{"compound": "SrLa2Se4", "space_group": "Fd-3m", "method": "PET-OMAD-S (machine-learned potential)", "V/N [Å^3/atom]": 35.2}
{"compound": "L12 AlPt3", "system": "under uniaxial strain of -2.25% in the [111] direction", "method": "DFT-LDA", "V/N [Å^3/atom]": 14.1}
{"compound": "zinc blende CoN", "system": "under 9 GPa", "method": "HISS", "V/N [Å^3/atom]": 8.8}
{"compound": "tetragonal AlWNbTi", "space_group": "No. 119", "method": "DFT (PBEsol)", "V/N [Å^3/atom]": 16.1}
{"compound": "trigonal Pt2MgSrSi2", "space_group": "No. 164", "method": "vdW-DF-cx", "V/N [Å^3/atom]": 19.2}
{"compound": "ScRh2Cu", "space_group": "P4/mmm", "method": "DFT (PBEsol)", "V/N [Å^3/atom]": 14.1}
{"compound": "Zn5SSe3Te", "space_group": "R3m", "method": "DFT (PBEsol)", "V/N [Å^3/atom]": 18.6}
{"compound": "Ti4CN2", "space_group": "I4/mmm", "method": "DFT (PBEsol)", "V/N [Å^3/atom]": 10.8}
{"compound": "ScNi2Si2", "space_group": "I4/mmm", "method": "optPBE-vdW", "V/N [Å^3/atom]": 14.1}
{"compound": "antiperovskite GaCr3N", "method": "DFT (PBEsol)", "V/N [Å^3/atom]": 10.8}
{"compound": "trigonal Be5MgS2Te4", "space_group": "No. 156", "system": "under uniaxial strain of -3% in the [0001] direction", "method": "TPSSh", "V/N [Å^3/atom]": 21.0}
{"compound": "rhombohedral HfSe2", "space_group": "No. 166", "method": "rev-vdW-DF2", "V/N [Å^3/atom]": 25.6}